Calculated properties

Formula  Symmetry  System  Method  Calculated E_g [eV]  experiment
monoclinic Zn₄S₃Se  Cm, No. 8  -  DFT-LDA  1.47  -
orthorhombic Mo₃GeSi₅(010) slab  Imm2, No. 44  19.3 Å film  r2SCAN meta-GGA  0.00  -
CsRbAuP  Ama2  -  HSE06 hybrid DFT  1.52  -
Hf₅C₄N  -  slab cut parallel to the (100) plane, about 11 Å thick ({310} on the underlying cubic axes), with Si for the outermost C  DFT (PBEsol)  0.00  -
orthorhombic SrPtIn₄(110) slab  Cmcm, No. 63  13.2 Å film  r²SCAN+SOC  0.00  -
LiInSe2  R-3m  (10-10) surface, 11.2 Å film  r²SCAN+rVV10  0.00  bulk LiInSe2 (Pna21): band gap 2.83 eV (298 K)
orthorhombic IrF₄(100) slab  Fdd2, No. 43  11.7 Å film  r2SCAN meta-GGA  0.27  -
tetragonal HfPd₂In(110) slab  P4/mmm, No. 123  7.1 Å film  r2SCAN meta-GGA  0.00  bulk HfPd2In (Heusler, Fm-3m): band gap 0 eV (a metal, no gap)
Li4HfTi3Rh4Pb4  P-43m  -  ωB97X  5.27  -
RhPtPd4  C2/m  (001) surface, 8.4 Å film  DFT (PBEsol)  0.00  -
monoclinic Y₃Sc₃P₂As₃Sb  Cm, No. 8  -  DFT-LDA  0.00  -
ZrTi2Mn  P4/mmm  (110) surface, 4.2 Å film  r2SCAN meta-GGA  0.00  -